DFT results

formula & space group & system & method & result \\
\hline
Cu₂NaO₄V & #121 & temperature: 600, bands: hse06, carriers: holes, doping: 19 & AMSET without the carriers' screening of phonons (r2SCAN's bands fitted to HSE06's, with spin-orbit coupling) & μh (AMSET, 600 K) 1 cm²/Vs; AMSET hole mobility along the second-best axis at 600 K 1 cm²/Vs; Fröhlich scattering fraction for holes in the impurity-free crystal at 600 K 86 %; inverse hole lifetime due to polar phonons in the impurity-free crystal at 600 K 303.6 per ps; μp from AMSET at 600 K and 10¹⁹ holes/cm³ 1 cm²/Vs; σ (p = 10¹⁹ cm⁻³, 600 K, AMSET) 2 S/cm \\
LaPtRh₃SbTe₃Y₃ & #38 & temperature: 600, bands: hse06, carriers: holes, doping: 19 & AMSET without the carriers' screening of phonons (r2SCAN's bands fitted to HSE06's, with spin-orbit coupling) & μh (AMSET, 600 K) 255 cm²/Vs; AMSET hole mobility along the second-best axis at 600 K 268 cm²/Vs; Fröhlich scattering fraction for holes in the impurity-free crystal at 600 K 97 %; inverse hole lifetime due to polar phonons in the impurity-free crystal at 600 K 26.3 per ps; μp from AMSET at 600 K and 10¹⁹ holes/cm³ 186 cm²/Vs; σ (p = 10¹⁹ cm⁻³, 600 K, AMSET) 298 S/cm \\
SnTe₃Zr & #70 & temperature: 600, bands: hse06, carriers: holes, doping: 19 & AMSET without the carriers' screening of phonons (r2SCAN's bands fitted to HSE06's, with spin-orbit coupling) & μh (AMSET, 600 K) 20 cm²/Vs; inverse hole lifetime due to polar phonons in the impurity-free crystal at 600 K 140.5 per ps; μp from AMSET at 600 K and 10¹⁹ holes/cm³ 18 cm²/Vs; σ (p = 10¹⁹ cm⁻³, 600 K, AMSET) 30 S/cm; S (AMSET, p = 10¹⁹ cm⁻³, T = 600 K) 417 μV/K; AMSET-calculated p-type power factor maximized over carrier concentration at 600 K 14.8 μW/(cm K²) \\
LaNaPb₄Se₆ & #141 & temperature: 600, bands: hse06, carriers: holes, doping: 19 & AMSET without the carriers' screening of phonons (r2SCAN's bands fitted to HSE06's, with spin-orbit coupling) & μh (AMSET, 600 K) 34 cm²/Vs; AMSET hole mobility along the second-best axis at 600 K 51 cm²/Vs; Fröhlich scattering fraction for holes in the impurity-free crystal at 600 K 98 %; inverse hole lifetime due to polar phonons in the impurity-free crystal at 600 K 144.4 per ps; μp from AMSET at 600 K and 10¹⁹ holes/cm³ 32 cm²/Vs; σ (p = 10¹⁹ cm⁻³, 600 K, AMSET) 51 S/cm \\
AgCuP₄ & #4 & temperature: 600, bands: hse06, carriers: holes, doping: 19 & AMSET without the carriers' screening of phonons (r2SCAN's bands fitted to HSE06's, with spin-orbit coupling) & μh (AMSET, 600 K) 155 cm²/Vs; AMSET hole mobility along the second-best axis at 600 K 173 cm²/Vs; Fröhlich scattering fraction for holes in the impurity-free crystal at 600 K 64 %; inverse hole lifetime due to polar phonons in the impurity-free crystal at 600 K 12.3 per ps; μp from AMSET at 600 K and 10¹⁹ holes/cm³ 92 cm²/Vs; σ (p = 10¹⁹ cm⁻³, 600 K, AMSET) 147 S/cm \\
Ag3TaTe4 & P-43m & temperature: 600, bands: hse06, carriers: holes, doping: 19 & AMSET without the carriers' screening of phonons (r2SCAN's bands fitted to HSE06's, with spin-orbit coupling) & μh (AMSET, 600 K) 72 cm²/Vs; AMSET hole mobility along the second-best axis at 600 K 72 cm²/Vs; Fröhlich scattering fraction for holes in the impurity-free crystal at 600 K 86 %; inverse hole lifetime due to polar phonons in the impurity-free crystal at 600 K 36.0 per ps; μp from AMSET at 600 K and 10¹⁹ holes/cm³ 47 cm²/Vs; σ (p = 10¹⁹ cm⁻³, 600 K, AMSET) 75 S/cm \\
Cs2KSb & P63/mmc & temperature: 600, bands: hse06, carriers: holes, doping: 19 & AMSET without the carriers' screening of phonons (r2SCAN's bands fitted to HSE06's, with spin-orbit coupling) & μh (AMSET, 600 K) 0.0 cm²/Vs; AMSET hole mobility along the second-best axis at 600 K 0.0 cm²/Vs; Fröhlich scattering fraction for holes in the impurity-free crystal at 600 K 92 %; inverse hole lifetime due to polar phonons in the impurity-free crystal at 600 K 692.6 per ps; μp from AMSET at 600 K and 10¹⁹ holes/cm³ 0.0 cm²/Vs; σ (p = 10¹⁹ cm⁻³, 600 K, AMSET) 1 S/cm \\
Fe₂Ga₄GeZn & #58 & temperature: 600, bands: hse06, carriers: holes, doping: 19 & AMSET without the carriers' screening of phonons (r2SCAN's bands fitted to HSE06's, with spin-orbit coupling) & μh (AMSET, 600 K) 44 cm²/Vs; AMSET hole mobility along the second-best axis at 600 K 49 cm²/Vs; Fröhlich scattering fraction for holes in the impurity-free crystal at 600 K 99 %; inverse hole lifetime due to polar phonons in the impurity-free crystal at 600 K 59.6 per ps; μp from AMSET at 600 K and 10¹⁹ holes/cm³ 41 cm²/Vs; σ (p = 10¹⁹ cm⁻³, 600 K, AMSET) 65 S/cm \\
GaRb₂Sn₄Tl & #9 & temperature: 600, bands: hse06, carriers: holes, doping: 19 & AMSET without the carriers' screening of phonons (r2SCAN's bands fitted to HSE06's, with spin-orbit coupling) & μh (AMSET, 600 K) 107 cm²/Vs; AMSET hole mobility along the second-best axis at 600 K 108 cm²/Vs; Fröhlich scattering fraction for holes in the impurity-free crystal at 600 K 81 %; inverse hole lifetime due to polar phonons in the impurity-free crystal at 600 K 21.1 per ps; μp from AMSET at 600 K and 10¹⁹ holes/cm³ 82 cm²/Vs; σ (p = 10¹⁹ cm⁻³, 600 K, AMSET) 137 S/cm \\
ordered HgAs₀.₇₅P₁.₂₅ & #1 & - & AMSET without the carriers' screening of phonons (r2SCAN's bands fitted to HSE06's, with spin-orbit coupling) & μh (AMSET, 600 K) 59 cm²/Vs; AMSET-calculated p-type power factor maximized over carrier concentration at 600 K 14.4 μW/(cm K²); S (AMSET, p = 10¹⁹ cm⁻³, T = 600 K) 311 μV/K; dimensionless figure of merit at 600 K, optimized over hole concentration, for an assumed phonon thermal conductivity 0.50; AMSET hole mobility along the second-best axis at 600 K 56 cm²/Vs; inverse hole lifetime due to polar phonons in the impurity-free crystal at 600 K 54.0 per ps \\
AlAuSnTe₄ & #5 & - & AMSET without the carriers' screening of phonons (r2SCAN's bands fitted to HSE06's, with spin-orbit coupling) & μh (AMSET, 600 K) 15 cm²/Vs; AMSET-calculated p-type power factor maximized over carrier concentration at 600 K 10.2 μW/(cm K²); S (AMSET, p = 10¹⁹ cm⁻³, T = 600 K) 428 μV/K; dimensionless figure of merit at 600 K, optimized over hole concentration, for an assumed phonon thermal conductivity 0.48; AMSET hole mobility along the second-best axis at 600 K 10 cm²/Vs; inverse hole lifetime due to polar phonons in the impurity-free crystal at 600 K 108.7 per ps \\
In₃SbTe₃ & #8 & temperature: 600, bands: hse06, carriers: holes, doping: 19 & AMSET without the carriers' screening of phonons (r2SCAN's bands fitted to HSE06's, with spin-orbit coupling) & μh (AMSET, 600 K) 22 cm²/Vs; AMSET hole mobility along the second-best axis at 600 K 10 cm²/Vs; Fröhlich scattering fraction for holes in the impurity-free crystal at 600 K 89 %; inverse hole lifetime due to polar phonons in the impurity-free crystal at 600 K 136.2 per ps; μp from AMSET at 600 K and 10¹⁹ holes/cm³ 18 cm²/Vs; σ (p = 10¹⁹ cm⁻³, 600 K, AMSET) 30 S/cm \\
CaTe₂Tl₂ & #166 & temperature: 600, bands: hse06, carriers: holes, doping: 19 & AMSET without the carriers' screening of phonons (r2SCAN's bands fitted to HSE06's, with spin-orbit coupling) & μh (AMSET, 600 K) 41 cm²/Vs; AMSET hole mobility along the second-best axis at 600 K 44 cm²/Vs; Fröhlich scattering fraction for holes in the impurity-free crystal at 600 K 99 %; inverse hole lifetime due to polar phonons in the impurity-free crystal at 600 K 153.4 per ps; μp from AMSET at 600 K and 10¹⁹ holes/cm³ 38 cm²/Vs; σ (p = 10¹⁹ cm⁻³, 600 K, AMSET) 61 S/cm \\
K₃N₃W & #63 & temperature: 600, bands: hse06, carriers: holes, doping: 19 & AMSET without the carriers' screening of phonons (r2SCAN's bands fitted to HSE06's, with spin-orbit coupling) & μh (AMSET, 600 K) 0.0 cm²/Vs; AMSET hole mobility along the second-best axis at 600 K 0.0 cm²/Vs; Fröhlich scattering fraction for holes in the impurity-free crystal at 600 K 91 %; inverse hole lifetime due to polar phonons in the impurity-free crystal at 600 K 1049.5 per ps; μp from AMSET at 600 K and 10¹⁹ holes/cm³ 0.0 cm²/Vs; σ (p = 10¹⁹ cm⁻³, 600 K, AMSET) 0.00 S/cm \\
CaSn₄Te₅ & #87 & temperature: 600, bands: hse06, carriers: holes, doping: 19 & AMSET without the carriers' screening of phonons (r2SCAN's bands fitted to HSE06's, with spin-orbit coupling) & μh (AMSET, 600 K) 141 cm²/Vs; AMSET hole mobility along the second-best axis at 600 K 139 cm²/Vs; Fröhlich scattering fraction for holes in the impurity-free crystal at 600 K 95 %; inverse hole lifetime due to polar phonons in the impurity-free crystal at 600 K 65.6 per ps; μp from AMSET at 600 K and 10¹⁹ holes/cm³ 137 cm²/Vs; σ (p = 10¹⁹ cm⁻³, 600 K, AMSET) 219 S/cm \\
CaSb₂Te₄ & #166 & temperature: 600, bands: hse06, carriers: holes, doping: 19 & AMSET without the carriers' screening of phonons (r2SCAN's bands fitted to HSE06's, with spin-orbit coupling) & μh (AMSET, 600 K) 23 cm²/Vs; AMSET hole mobility along the second-best axis at 600 K 30 cm²/Vs; Fröhlich scattering fraction for holes in the impurity-free crystal at 600 K 94 %; inverse hole lifetime due to polar phonons in the impurity-free crystal at 600 K 142.4 per ps; μp from AMSET at 600 K and 10¹⁹ holes/cm³ 20 cm²/Vs; σ (p = 10¹⁹ cm⁻³, 600 K, AMSET) 32 S/cm \\
tungsten oxytetrabromide & #79 & temperature: 600, bands: hse06, carriers: holes, doping: 19 & AMSET without the carriers' screening of phonons (r2SCAN's bands fitted to HSE06's, with spin-orbit coupling) & μh (AMSET, 600 K) 1 cm²/Vs; AMSET hole mobility along the second-best axis at 600 K 1 cm²/Vs; Fröhlich scattering fraction for holes in the impurity-free crystal at 600 K 62 %; inverse hole lifetime due to polar phonons in the impurity-free crystal at 600 K 310.4 per ps; μp from AMSET at 600 K and 10¹⁹ holes/cm³ 0.0 cm²/Vs; σ (p = 10¹⁹ cm⁻³, 600 K, AMSET) 1 S/cm \\
copper tantalum telluride & #215 & temperature: 600, bands: hse06, carriers: holes, doping: 19 & AMSET without the carriers' screening of phonons (r2SCAN's bands fitted to HSE06's, with spin-orbit coupling) & μh (AMSET, 600 K) 188 cm²/Vs; AMSET hole mobility along the second-best axis at 600 K 188 cm²/Vs; Fröhlich scattering fraction for holes in the impurity-free crystal at 600 K 86 %; inverse hole lifetime due to polar phonons in the impurity-free crystal at 600 K 15.1 per ps; μp from AMSET at 600 K and 10¹⁹ holes/cm³ 94 cm²/Vs; σ (p = 10¹⁹ cm⁻³, 600 K, AMSET) 151 S/cm \\
BaS₆Sn₅ & #31 & temperature: 600, bands: hse06, carriers: holes, doping: 19 & AMSET without the carriers' screening of phonons (r2SCAN's bands fitted to HSE06's, with spin-orbit coupling) & μh (AMSET, 600 K) 2 cm²/Vs; AMSET hole mobility along the second-best axis at 600 K 3 cm²/Vs; Fröhlich scattering fraction for holes in the impurity-free crystal at 600 K 95 %; inverse hole lifetime due to polar phonons in the impurity-free crystal at 600 K 439.3 per ps; μp from AMSET at 600 K and 10¹⁹ holes/cm³ 2 cm²/Vs; σ (p = 10¹⁹ cm⁻³, 600 K, AMSET) 4 S/cm \\
RaBa2SrCe3ThAs8 & C2/m & temperature: 600, bands: hse06, carriers: holes, doping: 19 & AMSET without the carriers' screening of phonons (r2SCAN's bands fitted to HSE06's, with spin-orbit coupling) & μh (AMSET, 600 K) 8 cm²/Vs; AMSET hole mobility along the second-best axis at 600 K 8 cm²/Vs; Fröhlich scattering fraction for holes in the impurity-free crystal at 600 K 95 %; inverse hole lifetime due to polar phonons in the impurity-free crystal at 600 K 175.7 per ps; μp from AMSET at 600 K and 10¹⁹ holes/cm³ 8 cm²/Vs; σ (p = 10¹⁹ cm⁻³, 600 K, AMSET) 12 S/cm \\
AlHgInSe₄ & #82 & - & AMSET without the carriers' screening of phonons (r2SCAN's bands fitted to HSE06's, with spin-orbit coupling) & μh (AMSET, 600 K) 9 cm²/Vs; AMSET-calculated p-type power factor maximized over carrier concentration at 600 K 4.2 μW/(cm K²); S (AMSET, p = 10¹⁹ cm⁻³, T = 600 K) 333 μV/K; dimensionless figure of merit at 600 K, optimized over hole concentration, for an assumed phonon thermal conductivity 0.17; AMSET hole mobility along the second-best axis at 600 K 10 cm²/Vs; inverse hole lifetime due to polar phonons in the impurity-free crystal at 600 K 228.9 per ps \\
Cu₂S₂Se₂SiZn & #5 & - & AMSET without the carriers' screening of phonons (r2SCAN's bands fitted to HSE06's, with spin-orbit coupling) & μh (AMSET, 600 K) 16 cm²/Vs; AMSET-calculated p-type power factor maximized over carrier concentration at 600 K 20.2 μW/(cm K²); S (AMSET, p = 10¹⁹ cm⁻³, T = 600 K) 461 μV/K; dimensionless figure of merit at 600 K, optimized over hole concentration, for an assumed phonon thermal conductivity 0.64; AMSET hole mobility along the second-best axis at 600 K 16 cm²/Vs; inverse hole lifetime due to polar phonons in the impurity-free crystal at 600 K 115.0 per ps \\
BiIrS & #198 & temperature: 600, bands: hse06, carriers: holes, doping: 19 & AMSET without the carriers' screening of phonons (r2SCAN's bands fitted to HSE06's, with spin-orbit coupling) & μh (AMSET, 600 K) 87 cm²/Vs; AMSET hole mobility along the second-best axis at 600 K 87 cm²/Vs; Fröhlich scattering fraction for holes in the impurity-free crystal at 600 K 93 %; inverse hole lifetime due to polar phonons in the impurity-free crystal at 600 K 41.4 per ps; μp from AMSET at 600 K and 10¹⁹ holes/cm³ 76 cm²/Vs; σ (p = 10¹⁹ cm⁻³, 600 K, AMSET) 121 S/cm \\
hexaindium heptasulfide & #11 & - & AMSET without the carriers' screening of phonons (r2SCAN's bands fitted to HSE06's, with spin-orbit coupling) & μh (AMSET, 600 K) 10 cm²/Vs; AMSET-calculated p-type power factor maximized over carrier concentration at 600 K 1.8 μW/(cm K²); S (AMSET, p = 10¹⁹ cm⁻³, T = 600 K) 283 μV/K; dimensionless figure of merit at 600 K, optimized over hole concentration, for an assumed phonon thermal conductivity 0.10; AMSET hole mobility along the second-best axis at 600 K 11 cm²/Vs; inverse hole lifetime due to polar phonons in the impurity-free crystal at 600 K 298.5 per ps \\